Computed values

| formula | symmetry | case | theory | remark | top optical phonon [cm-1] |
|---|---|---|---|---|---|
| antifluorite magnesium plumbide | - | at the lattice parameters of Mg2Sn | AM05 | without LO-TO splitting | 240 |
| tetragonal Hf2ZrC3 | I4/mmm, #139 | - | PET-OMat-S (machine-learned potential) | without LO-TO splitting | 613 |